At the r²SCAN+rVV10 level, Rb₂InGe₄As₇(401̄) (Cm) shows a surface formation energy of 0.45 J/m2.
At the DFT-r2SCAN level, SmNi₂Sn₂(001) (P2₁/m) (treated as non-magnetic) shows a surface formation energy of 1.29 J/m2.
According to r²SCAN+D4, PtC₈S₄F₁₂(010) (P2₁/c) has a surface formation energy of 0.09 J/m2.
At the DFT-r2SCAN level, Li₂(BF₄)F(111̄) (C2/c) shows a surface formation energy of 0.19 J/m2.
At the DFT-r2SCAN level, hexagonal antiperovskite Ba₃SbN(101̄1) (remark: may be polar) shows a surface formation energy of 0.52 J/m2.
At the RPBE level, the (001) surface of IrIn3 (P42/mnm) shows a surface formation energy of 0.51 J/m2.
According to DFT-r2SCAN, MnGaF₅(010) (C2/c) has a surface formation energy of 0.54 J/m2.
According to r²SCAN+rVV10, KPt₂S₃(0001) (R3̄m) has a surface formation energy of 0.29 J/m2.